Task: estimate the r2SCAN on r2SCAN+rVV10 geometries result for a surface Ru atom (bonded to O and 9 Ru, and to Cl of the adsorbate; 1.1 Å below the adsorbate-free surface's top heavy atom; one of 2 alike) beside reacted MoCl5 (split into Cl4Mo (on Ru) and Cl (on Ru)) on Ru(0001) with a quarter monolayer of atomic oxygen adsorbed at hcp hollows in a (2×2) arrangement (θ = 0.99 nm⁻²) (remark: other products may be lower).
Answer: net Bader charge of the ruthenium atom in the ground state 0.34 e and atoms-in-molecules (AIM) charge on Ru with the core vacancy present and its charge counted 0.01 e

Task: estimate the r2SCAN on r2SCAN+rVV10 geometries result for a surface Ru atom (bonded to 6 Al and 4 Ru, and to Cl of the adsorbate; 0.1 Å above the adsorbate-free surface's top heavy atom; one of 2 alike) beside reacted SiCl2 (split into ClSi (on Al and Ru) and Cl (on Al and Ru)) on RuAl(110) (clean surface) (θ = 1.00 nm⁻²) (remark: other products may be lower).
Answer: net Bader charge of the ruthenium atom in the ground state -1.54 e and atoms-in-molecules (AIM) charge on Ru with the core vacancy present and its charge counted -1.40 e